Compound	Symmetry	System	Functional	Result	measured
β-Sn	I41/amd	(110) face, t_film = 10.3 Å	RPBE	workfunction 4.1 eV	Sn (I41/amd): work function 4.28 eV (photoelectric)
NaCl-type CsF	-	(110) face, t_film = 6.3 Å	DFT-LDA	IP 5.3 eV	-
SnSi7	Cm	-	GGA-PBEsol	atomic volume 22 Å3/atom	-
In8N7As	Cm	-	GGA-PBE	density of states within about 0.4 eV of the Fermi energy 0.058 states/eV per atom	-
SnSiO4	Cmmm	neutral Si-on-Sn antisite defect, -1.5% biaxial strain in the (010) plane ({110} in the parent tetragonal cell), 24-atom supercell, referenced to the pure elements	PET-OMat-S (machine-learned potential)	ΔEf -3.5 eV	-
α-quartz GeO2	P3221	(0001) surface, 5.7 Å film	PBE+D3	surface energy 1.7 J/m^2	-
Sn2Si2SO7	Cm	-	DFT-LDA	electron effective mass 0.29 m_e	-
SnSi2O6	C2	substitutional In impurity at the Sn site, 1-in-4 replacement	GGA-PBEsol	lattice parameter a 9.282 angstrom; unit cell dimension b 4.874 angstrom; c lattice constant 5.705 angstrom; mean dopant–neighbour distance over the 4 closest atoms 2.025 angstrom; ΔV/V (per-atom volumes) 1.266 %	-
TiMo6	C2/m	-	EAM (force field)	polycrystalline shear modulus in the Voigt-Reuss-Hill approximation 108.2 GPa; Young's modulus E in the Hill approximation 280.2 GPa; Voigt-Reuss-Hill Poisson ratio ν_VRH 0.294; longitudinal sound velocity vl (polycrystalline) 6.316 km s⁻¹; polycrystalline transverse sound velocity 3.409 km s⁻¹; Debye characteristic temperature from elastic data 450.7 K	-
D1a MoNi4	-	(110) face, t_film = 8.1 Å	GGA-PBE	workfunction 4.6 eV	-
Pt3Hg	Pm-3m	-	DFT-LDA	density of states within about 0.2 eV of the Fermi energy 1.016 states/eV per atom; ⟨vF⟩ 3.783 10⁵ m/s	-
CrTiHfN3	Imm2	(010) surface, 6.5 Å film	vdW-DF-cx	density of states within about 0.2 eV of the Fermi energy 0.405 states/eV per atom; spin polarization around the Fermi energy -4.52 %; largest atomic spin magnetic moment 2.981 μ_B	-